Simulation summary

| crystal | system | functional | remark | result |
|---|---|---|---|---|
| amorphous In-Ga-Zn oxide (In:Ga:Zn = 10:1:1) | O atom (neighbours In at 2.11 Å (which has 5 O), In at 2.20 Å (6 O), In at 2.24 Å (6 O), In at 2.27 Å (6 O)), defect-free, quenched sample 5, 1 eV broadening, energy scale calibrated to ZnO's measured peak | LAK with a full core hole on r2SCAN geometries | not checked against measurements; a learned potential made the glass | peak cross-section of the O K-edge absorption (1st of 3 peaks) 1.09 Mb; peak cross-section of the O K-edge absorption (2nd of 3 peaks) 0.69 Mb; peak cross-section of the O K-edge absorption (3rd of 3 peaks) 0.77 Mb |
| a-InGaZnO (In:Ga:Zn = 4:1:1) | O atom (neighbours Ga at 1.85 Å (which has 4 O), Zn at 1.92 Å (5 O), In at 2.17 Å (6 O)), sample 6, generated by quenching, no defect introduced, smeared by 1 eV, energy axis anchored to the peak position measured for ZnO | r2SCAN with half a core hole | not checked against measurements; a learned potential made the glass | peak cross-section of the O K-edge absorption (1st of 3 peaks) 1.17 Mb; peak cross-section of the O K-edge absorption (2nd of 3 peaks) 1.00 Mb; peak cross-section of the O K-edge absorption (3rd of 3 peaks) 0.44 Mb |
| amorphous In-Ga mixed oxide with a molar In-to-Ga ratio of 1:5 | O atom (neighbours Ga at 1.89 Å (which has 4 O), Ga at 1.93 Å (5 O), In at 2.25 Å (6 O), Ga at 2.26 Å (5 O)), sample 6, generated by quenching, no defect introduced, smeared by 1 eV, energy axis anchored to the peak position measured for ZnO | r2SCAN with half a core hole | not checked against measurements; a learned potential made the glass | peak cross-section of the O K-edge absorption (1st of 2 peaks) 1.17 Mb; peak cross-section of the O K-edge absorption (2nd of 2 peaks) 0.91 Mb |
| amorphous Ga-Zn oxide (Ga:Zn = 2:1) | O atom (neighbours Ga at 1.86 Å (which has 4 O), Zn at 2.00 Å (4 O), Zn at 2.01 Å (4 O), Zn at 2.15 Å (4 O)), defect-free, quenched sample 8, rearranged to a lower form, 1 eV broadening, energy scale calibrated to ZnO's measured peak | LAK with a full core hole on r2SCAN geometries | not checked against measurements; a learned potential made the glass | peak cross-section of the O K-edge absorption (the only peak) 1.32 Mb |
| amorphous In2O3 | O atom (of a hydroxyl; neighbours In at 2.14 Å (which has 5 O), In at 2.27 Å (6 O), In at 2.42 Å (6 O); H at 1.015 Å; 1.02 Å from the defect) at interstitial H (charge +1; as a hydroxyl; nearest metals In at 2.5 Å, In at 2.6 Å, In at 2.7 Å, In at 2.8 Å and In at 2.9 Å), 1 eV broadening, energy scale calibrated to ZnO's measured peak | LAK with a full core hole on r2SCAN geometries | not checked against measurements; a learned potential made the glass | peak cross-section of the O K-edge absorption (1st of 2 peaks) 0.97 Mb; peak cross-section of the O K-edge absorption (2nd of 2 peaks) 1.61 Mb |
| amorphous In-Ga-Zn oxide (In:Ga:Zn = 2:1:2) | O atom (neighbours Zn at 1.99 Å (which has 5 O), In at 2.18 Å (5 O), In at 2.24 Å (5 O), In at 2.26 Å (6 O)), defect-free, quenched sample 6, 1 eV broadening, energy scale calibrated to ZnO's measured peak | LAK with a full core hole on r2SCAN geometries | not checked against measurements; a learned potential made the glass | peak cross-section of the O K-edge absorption (1st of 4 peaks) 1.07 Mb; peak cross-section of the O K-edge absorption (2nd of 4 peaks) 0.66 Mb; peak cross-section of the O K-edge absorption (3rd of 4 peaks) 0.38 Mb; peak cross-section of the O K-edge absorption (4th of 4 peaks) 0.38 Mb |
| amorphous Ga-Zn mixed oxide with a molar Ga-to-Zn ratio of 5:1 | O atom (neighbours Ga at 1.87 Å (which has 4 O), Ga at 1.89 Å (4 O), Ga at 2.03 Å (5 O), Zn at 2.49 Å (5 O)), sample 8, generated by quenching, no defect introduced, smeared by 1 eV, energy axis anchored to the peak position measured for ZnO | LAK with a full core hole on r2SCAN geometries | not checked against measurements; a learned potential made the glass | peak cross-section of the O K-edge absorption (1st of 3 peaks) 1.13 Mb; peak cross-section of the O K-edge absorption (2nd of 3 peaks) 0.80 Mb; peak cross-section of the O K-edge absorption (3rd of 3 peaks) 0.37 Mb |
| amorphous Ga-Zn mixed oxide with a molar Ga-to-Zn ratio of 1:5 | O atom (neighbours Ga at 1.80 Å (which has 3 O), Zn at 2.06 Å (4 O), Zn at 2.11 Å (4 O), Zn at 2.16 Å (4 O); 2.41 Å from the defect) at an O vacancy (charge +2; the missing O was bonded to 2 Ga and 1 Zn; nearest metals Ga at 1.9 Å, Zn at 2.2 Å, Zn at 3.3 Å, Zn at 3.5 Å and Zn at 3.5 Å), broadened by 1 eV, energy scale aligned to the experimental peak of ZnO | LAK with a full core hole on r2SCAN geometries | not checked against measurements; a learned potential made the glass; includes a lasting rearrangement of the glass | peak cross-section of the O K-edge absorption (1st of 5 peaks) 0.94 Mb; peak cross-section of the O K-edge absorption (2nd of 5 peaks) 0.69 Mb; peak cross-section of the O K-edge absorption (3rd of 5 peaks) 0.79 Mb; peak cross-section of the O K-edge absorption (4th of 5 peaks) 0.58 Mb; peak cross-section of the O K-edge absorption (5th of 5 peaks) 0.45 Mb |
| amorphous In-Zn mixed oxide with a molar In-to-Zn ratio of 2:1 | O atom (neighbours In at 2.07 Å (which has 5 O), In at 2.14 Å (6 O), In at 2.20 Å (6 O)), sample 5, generated by quenching, no defect introduced, smeared by 1 eV, energy axis anchored to the peak position measured for ZnO | r2SCAN with half a core hole | not checked against measurements; a learned potential made the glass | peak cross-section of the O K-edge absorption (1st of 3 peaks) 1.19 Mb; peak cross-section of the O K-edge absorption (2nd of 3 peaks) 0.74 Mb; peak cross-section of the O K-edge absorption (3rd of 3 peaks) 0.50 Mb |
| a-InGaZnO (In:Ga:Zn = 1:2:1) | O atom (neighbours Zn at 1.94 Å (which has 4 O), Ga at 1.98 Å (5 O), Zn at 2.08 Å (4 O), Ga at 2.15 Å (5 O); 2.52 Å from the defect) at an O vacancy (charge +2; the missing O was bonded to 1 In and 2 Zn; nearest metals Zn at 2.0 Å, In at 2.0 Å, Zn at 2.1 Å, Ga at 3.5 Å and In at 3.7 Å), broadened by 1 eV, energy scale aligned to the experimental peak of ZnO | r2SCAN with half a core hole | not checked against measurements; a learned potential made the glass; includes a lasting rearrangement of the glass | peak cross-section of the O K-edge absorption (1st of 2 peaks) 1.49 Mb; peak cross-section of the O K-edge absorption (2nd of 2 peaks) 0.92 Mb |
| a-InGaZnO (In:Ga:Zn = 2:3:1) | O atom (neighbours Ga at 1.83 Å (which has 5 O), Zn at 2.09 Å (5 O), In at 2.10 Å (6 O)), sample 5, generated by quenching, no defect introduced, smeared by 1 eV, energy axis anchored to the peak position measured for ZnO | r2SCAN with a full core hole | not checked against measurements; a learned potential made the glass | peak cross-section of the O K-edge absorption (1st of 4 peaks) 0.99 Mb; peak cross-section of the O K-edge absorption (2nd of 4 peaks) 0.62 Mb; peak cross-section of the O K-edge absorption (3rd of 4 peaks) 0.60 Mb; peak cross-section of the O K-edge absorption (4th of 4 peaks) 0.40 Mb |
| low-density a-InGaZnO₄ model with ρ = 5.24 g·cm⁻³ | O atom (neighbours Ga at 2.05 Å (which has 5 O), In at 2.16 Å (5 O), In at 2.21 Å (4 O), In at 2.23 Å (5 O); 2.44 Å from the defect) at an O vacancy (charge 0; the missing O was bonded to 2 In and 1 Ga; nearest metals In at 2.4 Å, In at 2.5 Å, Ga at 3.1 Å, Ga at 3.4 Å and In at 3.5 Å), broadened by 1 eV, energy scale aligned to the experimental peak of ZnO | r2SCAN with half a core hole | not checked against measurements; a learned potential made the glass | peak cross-section of the O K-edge absorption (1st of 4 peaks) 1.08 Mb; peak cross-section of the O K-edge absorption (2nd of 4 peaks) 1.04 Mb; peak cross-section of the O K-edge absorption (3rd of 4 peaks) 0.60 Mb; peak cross-section of the O K-edge absorption (4th of 4 peaks) 0.41 Mb |